Calculated properties

Formula	Case	Method	Remark	Average Bi–host bond length, ninth atomic layer [angstrom]
clean Si(001)-(2×1) with a top layer of Ge	neutral Bi atom on Si's site, periodic surface cell, 2.36 nm²	r2SCAN+rVV10	the reference's carrier lies at the surface, so it depends on that one's depth	2.62